Simulation summary

perovskite phase of KNbO₃, coherent (110) layer, biaxial misfit strain u_m = +2%, Cm phase, pseudo-cubic axes ordered a ≤ b by LDA (remark: not checked against measurements; functionals give different space groups; one mode may be slightly unstable) -> avg. Nb polar shift ∥ a 0.071 Å, b component of the average Nb polar displacement 0.075 Å, mean Nb polar displacement ⟨u_c⟩ 0.142 Å